Mn9Cu2Al5 (I4/mmm) was studied in r²SCAN, where its net magnetic moment μ equals 0.2 μ_B/atom.

Within G0W0 from r2SCAN, before the exciton, ordered Ba0.25Ca0.75B4O7 (Pm) is found to have a calculated Eg (G0W0, no excitonic correction) of 10.58 eV.

CePd2Al5 (Immm) was studied in GGA-PBEsol, where its base-10 logarithm of the Kondo temperature in K equals 0.3, its Ce 4f⁰ weight in the Kondo model equals 1 % and its 4f hybridization strength averaged over the 3 eV below the Fermi level equals 65 meV.

Within r²SCAN, Mn5As3 (P63/mcm) is found to have a calculated bandgap of 0.0 eV.

Within constrained RPA (on r2SCAN's bands without spin), cesium manganese iodide (P63/mmc) (bands: r2scan) is found to have a U_cRPA (frontier d bands) of 3.7 eV, a cRPA Hund's coupling J for the frontier d bands of 0.46 eV, a frontier d-band interaction-to-bandwidth ratio U/W (cRPA) of 1.54 and an energy cost of moving an electron between two ions divided by the hopping broadening of its orbitals of 5.17.

Within r²SCAN, CuCr2VO6 (R3) is found to have a ΔHf of -2.1 eV/atom.

Within r²SCAN, Y3Tl5 (Cmcm) is found to have a mean atomic volume of 27 Å^3/atom.

cadmium metaniobate (C2/m) was studied in r2SCAN+rVV10, where its mean atomic volume equals 13 Å^3/atom.

Within r2SCAN+U, Na2Co3Al2O8F (P3m1) (nonmagnetic calculation) is found to have a ΔHf of -2.1 eV/atom.

Within r²SCAN, RbLi(NO3)2 (Cm) is found to have a volumetric mass density of 2.57 g/cm³ and an energy relative to the most stable decomposition products of 35 meV/atom.

Within HSE, Cs2CuRhBr6 (Fm-3m) is found to have a calculated min. direct gap of 1.45 eV.

2H-barium manganite (P63/mmc) was studied in HSE, where its calculated bandgap equals 3.9 eV.

ordered CaMnSn0.5Ge0.5 (P4mm) was studied in r2SCAN+rVV10, where its net magnetic moment μ equals 0.0 μ_B/atom.

Within GGA-PBE, RaCl2 (P-3m1) is found to have a ΔHf of -2.4 eV/atom.

Cs2NaBiCl6 (Fm-3m) was studied in r²SCAN, where its net magnetic moment μ equals 0.0 μ_B/atom.

KYThTe4 (P21/m) was studied in r2SCAN+rVV10, where its ΔHf equals -1.5 eV/atom.

Within r2SCAN+U+rVV10, harmonic, vanadium dioxyfluoride (Pm) is found to have a lowest ω_opt(Γ) (r2SCAN+U, < 0 if imaginary) of 111 cm^-1, a highest zone-centre mode frequency from r²SCAN+U, neglecting LO–TO splitting of 1110 cm^-1, a lowest phonon frequency at cell-doubling wave vectors (r2SCAN+U, negative if imaginary) of 58 cm^-1, a largest imaginary phonon frequency (r2SCAN+U, reported as negative, 0 if none) of 0 cm^-1, an upper limit of the r²SCAN+U phonon spectrum of 1136 cm^-1 and an average phonon frequency (r2SCAN+U) of 397 cm^-1.

Within r2SCAN+U, Tl2MnCrCl6 (P21/c) (remark: the magnetic order is undecided) is found to have a net magnetic moment μ of 0.9 μ_B/atom.

SrPtSb-type BaPtAs was studied in r2SCAN+rVV10, where its net magnetic moment μ equals 0.0 μ_B/atom.

Within r2SCAN+U+rVV10, Zn2CoMnO4 (Pc) is found to have a largest atomic magnetic moment of 3.96 μ_B, a net magnetization of 0.00 T and a lowest energy among non-FM spin configurations, referenced to FM of -99 meV per magnetic atom.

iron(III) tantalate (P2/c) was studied in r2SCAN+rVV10, where its mean atomic volume equals 11 Å^3/atom.

Within GGA-PBE, UMgSn (P4/nmm) is found to have a net magnetic moment μ of 1.2 μ_B/atom.

TaCoSi (Pnma) was studied in GGA-PBE, where its net magnetic moment μ equals 0.0 μ_B/atom.

Within r²SCAN, YZnGa (P-6m2) is found to have a ΔHf of -0.7 eV/atom.

Within HSE, Cs2KLaAs2 (Ibam) is found to have a calculated bandgap of 1.7 eV.

V2MoO8 (P1) was studied in r2SCAN+rVV10, where its volumetric mass density equals 3.80 g/cm³, its energy relative to the most stable decomposition products equals 49 meV/atom and its cohesive energy Ec equals 5.82 eV/atom.

Rb2Eu2OTe2 (I4/mmm) was studied in r2SCAN+U, where its energy of the trivalent state relative to the divalent state equals 1.41 eV per ion and its volume contraction on going from the divalent to the trivalent state equals 5.5 %.

Th3FeSb5 (P63/mcm) was studied in r²SCAN, where its ΔHf equals -0.7 eV/atom.

NBT (R3) was studied in r2SCAN+rVV10, where its ΔHf equals -2.7 eV/atom.

bismuth zinc titanate (P4mm) was studied in HSE06+D3, where its ΔHf equals -1.8 eV/atom.

AuOCl (R-3) was studied in r2SCAN+rVV10, where its ΔHf equals -0.3 eV/atom.

In the lab, Li2BaSnSe4 (I-42m) shows a band gap of 2.18 eV (tetragonal). Within HSE, Li2BaSnSe4 (I-42m) is found to have a calculated bandgap of 2.6 eV.